| Compound | Symmetry | Case | Theory | Work function [eV] |
|---|---|---|---|---|
| (011) Sc2Fe2RuAl surface | No. 63 | - | r²SCAN | 3.5 |
| (112) FeIrAl2 surface | No. 139 | - | r²SCAN | 4.8 |
| (31-1) Zr2Ta2C3 surface | No. 12 | - | r²SCAN | 3.8 |
| PtCd4 | Im-3m | (110) surface | r²SCAN | 3.9 |
| (10-3) Ti6BN3 surface | No. 11 | - | r²SCAN | 3.9 |
| (20-21) KCo2Al9 surface | No. 191 | treated as non-magnetic | r²SCAN | 4.0 |
| (100) Cu3O4 surface | No. 12 | - | r2SCAN+U+rVV10 | 6.9 |
| NiCo3Sn6Te6 | R-3 | (02-21) surface | r²SCAN | 4.7 |
| (10-13) Pt2ZrAl surface | No. 194 | - | r²SCAN | 4.2 |
| (111) PdInSn surface | No. 64 | - | r²SCAN | 4.3 |
| (021) Ni12In6TaTe12 surface | No. 11 | treated as non-magnetic | r2SCAN+rVV10 | 4.8 |
| (0001) K2NbSe2 surface | No. 160 | - | r2SCAN+rVV10 | 3.3 |
| (041) MgCuGa2 surface | No. 63 | - | r²SCAN | 4.0 |
| (001) SrIrZn surface | No. 63 | - | r²SCAN | 3.2 |
| Sc3As2S | Immm | (010) surface | r2SCAN+rVV10 | 3.4 |
| (100) HfTi4N surface | No. 15 | - | r²SCAN | 3.7 |
| (01-15) NdPa4O10 surface | No. 166 | - | r²SCAN | 2.9 |
| ScWOs | Imma | (121) surface | r²SCAN | 4.0 |
| (211) SrCoGa6 surface | No. 123 | treated as non-magnetic | r²SCAN | 3.6 |
| ScHf5N4 | C2/m | (11-2) surface | r²SCAN | 3.2 |
| (11-20) Pt2Ga3 surface | No. 164 | - | r²SCAN | 4.9 |
| MnCo4Al5 | P4/mmm | (111) surface | r²SCAN | 4.7 |
| (130) HfTi2N3 surface | No. 71 | - | r²SCAN | 2.4 |
| (10-12) YPt2Al surface | No. 194 | - | r²SCAN | 3.9 |
| TaNbC2 | I41/amd | (001) surface | r²SCAN | 3.6 |
| (011) Sc5As2S surface | No. 62 | - | r²SCAN | 3.4 |
| BiFeO4 | I41md | (100) surface | r2SCAN+U+rVV10 | 7.2 |
| Ba2AgO3 | Immm | (001) surface | r2SCAN+rVV10 | 2.2 |
| (201) LaCuBi2 surface | No. 129 | - | r2SCAN+rVV10 | 3.9 |
| (0001) RuPt surface | No. 166 | - | r²SCAN | 5.4 |
| (105) SmTc2Si2 surface | No. 139 | - | r²SCAN | 3.8 |
| purple gold (AuAl2) | - | (100) surface | GGA-PBEsol | 4.6 |